First-principles data

PdNi3S4 (palladium nickel sulfide) (P-43m, #215); PBEsol+DMFT; highest long-lived on-site d-electron moment in the paramagnetic (PM) phase: 0.151 μB; maximum instantaneous local moment of a d shell: 1.105 μB; quasiparticle mass enhancement 1/Z: 1.329
MnTe2 (manganese telluride) (R-3m, #166), -2.4% (0001) biaxial strain; PBEsol+DMFT; highest long-lived on-site d-electron moment in the paramagnetic (PM) phase: 2.965 μB; maximum instantaneous local moment of a d shell: 3.228 μB
Ta2MoSe4Te2 (P3m1); PBEsol+DMFT; highest long-lived on-site d-electron moment in the paramagnetic (PM) phase: 0.120 μB; maximum instantaneous local moment of a d shell: 1.775 μB; quasiparticle mass enhancement 1/Z: 1.014
Zr3MoC4 (zirconium molybdenum carbide) (I4/mmm, #139); PBEsol+DMFT; highest long-lived on-site d-electron moment in the paramagnetic (PM) phase: 0.107 μB; maximum instantaneous local moment of a d shell: 1.753 μB; quasiparticle mass enhancement 1/Z: 1.055
Mn3N2 (manganese nitride) (I4/mmm, #139), +1.5% strain applied along the [001] axis; PBEsol+DMFT (remark: not the ground state); highest long-lived on-site d-electron moment in the paramagnetic (PM) phase: 3.806 μB; maximum instantaneous local moment of a d shell: 3.963 μB
V2GaC (R-3m); PBEsol+DMFT; highest long-lived on-site d-electron moment in the paramagnetic (PM) phase: 0.157 μB; maximum instantaneous local moment of a d shell: 1.801 μB; quasiparticle mass enhancement 1/Z: 1.226
SrTiH4 (R-3m), at 2 GPa; PBEsol+DMFT; highest long-lived on-site d-electron moment in the paramagnetic (PM) phase: 0.569 μB; maximum instantaneous local moment of a d shell: 1.770 μB; quasiparticle mass enhancement 1/Z: 1.639
FeIr3 (Pm-3m), +1.6% uniaxial strain along [001], other dimensions held; PBEsol+DMFT; highest long-lived on-site d-electron moment in the paramagnetic (PM) phase: 0.946 μB; maximum instantaneous local moment of a d shell: 2.088 μB; quasiparticle mass enhancement 1/Z: 1.471
Li14Mn2O9 (lithium manganese oxide) (P-3, #147), under biaxial strain of +3% in the (0001) plane, other dimensions fixed; PBEsol+DMFT; highest long-lived on-site d-electron moment in the paramagnetic (PM) phase: 4.777 μB; maximum instantaneous local moment of a d shell: 4.800 μB
Heusler TiCo2Al (Fm-3m), +3% uniaxial strain along [001]; PBEsol+DMFT; highest long-lived on-site d-electron moment in the paramagnetic (PM) phase: 0.333 μB; maximum instantaneous local moment of a d shell: 1.583 μB; quasiparticle mass enhancement 1/Z: 1.635
kotulskite (PdTe) (P63/mmc); PBEsol+DMFT; highest long-lived on-site d-electron moment in the paramagnetic (PM) phase: 0.029 μB; maximum instantaneous local moment of a d shell: 0.746 μB; quasiparticle mass enhancement 1/Z: 1.031
NbCr2Se5S (Cm, #8), [010] axis strained by +1%, remaining dimensions unchanged; PBEsol+DMFT; highest long-lived on-site d-electron moment in the paramagnetic (PM) phase: 2.802 μB; maximum instantaneous local moment of a d shell: 3.131 μB
CsCl-type RuSi (Pm-3m); PBEsol+DMFT; highest long-lived on-site d-electron moment in the paramagnetic (PM) phase: 0.000 μB; maximum instantaneous local moment of a d shell: 1.399 μB; quasiparticle mass enhancement 1/Z: 1.052
RbMnP (rubidium manganese phosphide) (P4/nmm, #129); PBEsol+DMFT (remark: doubtful: this method may have relaxed the cell to another structure than the given one); highest long-lived on-site d-electron moment in the paramagnetic (PM) phase: 3.590 μB; maximum instantaneous local moment of a d shell: 3.801 μB
ScRuCuSn (F-43m), on the lattice of ScCoCuSn; PBEsol+DMFT; highest long-lived on-site d-electron moment in the paramagnetic (PM) phase: 0.105 μB; maximum instantaneous local moment of a d shell: 1.421 μB; quasiparticle mass enhancement 1/Z: 1.103
AuVS2 (R-3m), at 15 GPa; PBEsol+DMFT; highest long-lived on-site d-electron moment in the paramagnetic (PM) phase: 0.241 μB; maximum instantaneous local moment of a d shell: 1.825 μB; quasiparticle mass enhancement 1/Z: 1.258
intermetallic VPt7 (Fm-3m, #225), at 8 GPa; PBEsol+DMFT; highest long-lived on-site d-electron moment in the paramagnetic (PM) phase: 1.257 μB; maximum instantaneous local moment of a d shell: 2.208 μB; quasiparticle mass enhancement 1/Z: 1.405
intermetallic VPtPdCu (F-43m, #216); PBEsol+DMFT; highest long-lived on-site d-electron moment in the paramagnetic (PM) phase: 1.063 μB; maximum instantaneous local moment of a d shell: 2.134 μB; quasiparticle mass enhancement 1/Z: 1.675
Ba2RuFeO6 (barium ruthenium iron oxide) (Fm-3m, #225), -1.5% strain applied along the [111] axis; PBEsol+DMFT; highest long-lived on-site d-electron moment in the paramagnetic (PM) phase: 4.620 μB; maximum instantaneous local moment of a d shell: 4.658 μB
intermetallic Ni9ZnIn2 (P4/mmm, #123); PBEsol+DMFT; highest long-lived on-site d-electron moment in the paramagnetic (PM) phase: 0.297 μB; maximum instantaneous local moment of a d shell: 1.012 μB; quasiparticle mass enhancement 1/Z: 1.930
Al2CuGeO5 (P3m1, #156); PBEsol+DMFT; highest long-lived on-site d-electron moment in the paramagnetic (PM) phase: 0.006 μB; maximum instantaneous local moment of a d shell: 0.195 μB; quasiparticle mass enhancement 1/Z: 1.000
RuPdAs (F-43m); PBEsol+DMFT; highest long-lived on-site d-electron moment in the paramagnetic (PM) phase: 0.123 μB; maximum instantaneous local moment of a d shell: 1.510 μB; quasiparticle mass enhancement 1/Z: 1.183
VSnO2 (vanadium tin oxide) (R-3m, #166); PBEsol+DMFT; highest long-lived on-site d-electron moment in the paramagnetic (PM) phase: 1.939 μB; maximum instantaneous local moment of a d shell: 2.159 μB
Co5GaC2 (cobalt gallium carbide) (Immm, #71), +1% (001) biaxial strain; PBEsol+DMFT; highest long-lived on-site d-electron moment in the paramagnetic (PM) phase: 0.457 μB; maximum instantaneous local moment of a d shell: 1.518 μB; quasiparticle mass enhancement 1/Z: 1.547
BaMn2NP (Cmcm, #63); PBEsol+DMFT (remark: not the ground state); highest long-lived on-site d-electron moment in the paramagnetic (PM) phase: 2.326 μB; maximum instantaneous local moment of a d shell: 2.907 μB
CrHgO2 (chromium mercury oxide) (R-3m, #166); PBEsol+DMFT; highest long-lived on-site d-electron moment in the paramagnetic (PM) phase: 2.688 μB; maximum instantaneous local moment of a d shell: 2.910 μB
BaRu2Ge2 (barium ruthenium germanide) (Fddd, #70), -1.5% (010) biaxial strain; PBEsol+DMFT; highest long-lived on-site d-electron moment in the paramagnetic (PM) phase: 0.043 μB; maximum instantaneous local moment of a d shell: 1.420 μB; quasiparticle mass enhancement 1/Z: 1.120
NiVO4 (nickel vanadium oxide) (C2/m, #12), [010] axis strained by +3%, remaining dimensions unchanged; PBEsol+DMFT; highest long-lived on-site d-electron moment in the paramagnetic (PM) phase: 0.863 μB; maximum instantaneous local moment of a d shell: 1.451 μB; quasiparticle mass enhancement 1/Z: 3.176
intermetallic Co3PtCu3 (Imm2, #44); PBEsol+DMFT; highest long-lived on-site d-electron moment in the paramagnetic (PM) phase: 1.330 μB; maximum instantaneous local moment of a d shell: 1.735 μB; quasiparticle mass enhancement 1/Z: 3.189
intermetallic FeAuPdMn (I-4m2, #119); PBEsol+DMFT; highest long-lived on-site d-electron moment in the paramagnetic (PM) phase: 3.778 μB; maximum instantaneous local moment of a d shell: 3.888 μB
Ti2BiAs (R-3m); PBEsol+DMFT; highest long-lived on-site d-electron moment in the paramagnetic (PM) phase: 0.184 μB; maximum instantaneous local moment of a d shell: 1.664 μB; quasiparticle mass enhancement 1/Z: 1.241
Hf3CoO (hafnium cobalt oxide) (Cmcm, #63); PBEsol+DMFT; highest long-lived on-site d-electron moment in the paramagnetic (PM) phase: 0.123 μB; maximum instantaneous local moment of a d shell: 1.445 μB; quasiparticle mass enhancement 1/Z: 1.117